compound, symmetry, functional, shear modulus of elasticity [GPa], Young's modulus of elasticity [GPa], Poisson ratio, density [g/cm3], K [GPa], universal elastic anisotropy index
ordered YTa₀.₅Nb₀.₅Ge, "P4̄m2, No. 115", DFT (r2SCAN), 59.9, 152, 0.27, 7.81, 109, 1.9